Simulation summary

According to DFT-HSE06, F on O's site next to a vacancy of Zn in wurtzite ZnO (P63mc) (charge +1, spin 1, about Cs symmetry, nucleus: Zn with 4 O at 1.94 to 2.01 Å, 2.01 Å from the atom with the most spin, mean of 2 alike, the higher in isotropic coupling's size of 2 such) (remark: the isotropic part lacks core polarization) has a smallest-magnitude principal value of the ⁶⁷Zn hyperfine tensor of -8.30 MHz, an intermediate-magnitude principal value of the ⁶⁷Zn hyperfine tensor of -8.94 MHz and a largest-magnitude principal value of the ⁶⁷Zn hyperfine tensor of -11.4 MHz.
At the DFT-HSE06 level, a vacancy of In in InGaZnO4 (P2/m) (Ga and Zn ordered in rows, charge -2, spin 1/2, on the In site with 6 O at a mean 2.19 Å, about Cs symmetry, nucleus: Zn with 5 O at 1.96 to 2.21 Å, 2.02 Å from the atom with the most spin) (remark: the isotropic part lacks core polarization) shows a smallest-magnitude principal value of the ⁶⁷Zn hyperfine tensor of -13.5 MHz, an intermediate-magnitude principal value of the ⁶⁷Zn hyperfine tensor of -19.1 MHz and a largest-magnitude principal value of the ⁶⁷Zn hyperfine tensor of -19.4 MHz.